| formula | system | functional | remark | result |
|---|---|---|---|---|
| free-standing Hf0.5Zr0.5O2 slab (parent phase: polar orthorhombic Pca21, orientation: (001), cation layers: 6) | polar axis c, Hf and Zr in alternate planes, at +3% biaxial strain, with 1 × (OH⁻ added on the positive face and H⁺ added on the negative face) per 28 Å² cell | r²SCAN+rVV10 | not checked against measurements; includes the effect of the field from its faces' net charge | excess stress per face along the cell's 5.19 Å edge (positive if tensile) 0.86 N/m; excess stress per face perpendicular to the cell's 5.19 Å edge (positive if tensile) -0.46 N/m; magnitude of the shear excess stress per face along the cell's 5.19 Å edge 2.51 N/m |
| tetragonal (P42/nmc) ZrO2 with S on 6.25% of the anion sites | Zr32O60S4 periodic cell, no epitaxial constraint, relaxed lattice | r2SCAN meta-GGA | not checked against measurements; the tetragonal cell is distorted, and is tetragonal only on average | shortest edge of the pseudocubic cell 5.179 Å; middle edge of the pseudocubic cell 5.197 Å; longest edge of the pseudocubic cell 5.347 Å |
| gas-phase reaction GeH3(OtBu) → GeH3(OH) + Me2C=CH2 | - | PBE0-D3(BJ) | not checked against measurements | reaction enthalpy at 298 K 63.2 kJ/mol; reaction entropy at 298 K and 1 bar 175 J/(mol K) |
| amorphous InGaZnO_x (In/Ga/Zn molar ratio 4/1/1) | In atom (bonded to 5 O; 3.80 Å from the defect) at an O vacancy (charge +2; the missing O was bonded to 3 In and 1 Ga; nearest metals In at 2.2 Å, In at 2.3 Å, In at 2.4 Å, Ga at 2.4 Å and In at 3.1 Å) | r2SCAN meta-GGA | such values missed their lab check, which had only other elements; a learned potential made the glass | quadrupole coupling C_Q of ¹¹⁵In -88 MHz; field-gradient asymmetry η 0.57 |
| free pair of neutral nitrogen and hafnium atoms | pair energy minus the sum of the isolated-atom energies, lowest state found | scalar-relativistic LDA | not checked against measurements | interaction energy (0.5 Å apart) 746.7 eV; interaction energy (0.6 Å apart) 409.7 eV; interaction energy (0.7 Å apart) 228.8 eV |
| H–Si(100)(2×1) with one Si–H bond per dimer atom | band of the Si-H stretch of SiH bonded to three Si (one mode per cell) at the reacting site before the step Si-H* + HfCl4 → Si-HfCl3* + HCl, 1.2 nm² surface cell | DFT (PBEsol) | not checked against measurements; rough, from few k-points | infrared intensity (per cell, summed over both in-plane directions) 19 km/mol |
| cyclo[CH2CH2CH2CH2CH2]* on Ir(111) | - | optB88-vdW//rev-vdW-DF2 | the same calculation in rev-vdW-DF2 missed its lab check | adsorption energy (negative if bound) -0.70 eV; formation energy (against CH4(g) and H2(g)) 2.78 eV |
| La on Hf's site in a stack of monoclinic HfO2(010) between Mo(110) electrodes | interface #1, 10.4 Å from the electrode's outermost atomic layer, in the monoclinic phase of HfO2, CN = 7 (O), 9.4×10¹³/cm² | HSE06 hybrid DFT | one site in one model; a hybrid's energy for a metal is a doubtful reference; not checked against measurements | formation energy at the electrode's Fermi level (against double hcp La and hcp Hf) 0.93 eV |